DFT results

[HSEsol] Y3Si2 (space group P4/mbm), Al incorporated on the Si sublattice, 12.5% Al substitution: DOS within ~0.4 eV of E_F = 0.609 states/eV per atom
[AM05] Np2AsP (space group P4/mmm): DOS within ~0.4 eV of E_F = 2.448 states/eV per atom, DOS spin polarization near E_F = 86.55 %, largest on-site spin moment = 3.674 μB
[HSE] NbIr (space group P4/mmm), Rh incorporated on the Nb sublattice, 6.25% Rh substitution: DOS within ~0.4 eV of E_F = 0.529 states/eV per atom
[DFT-LDA] BaPdGeSi2 (space group I4mm), neutral Pd-site vacancy, 45-atom supercell: DOS within ~0.4 eV of E_F = 0.365 states/eV per atom
[optB86b-vdW] Au4Cu3In (space group C2/m): DOS within ~0.4 eV of E_F = 0.310 states/eV per atom
[HSE] Ta3W3Mo2 (space group P-1): DOS within ~0.4 eV of E_F = 0.440 states/eV per atom
[optPBE-vdW] Mg3RhIn3 (space group P6_3/mmc): DOS within ~0.4 eV of E_F = 0.400 states/eV per atom
[GGA-PBEsol] gray tin (tin), Nb substitutional, 6.25% Nb substitution: DOS within ~0.4 eV of E_F = 0.423 states/eV per atom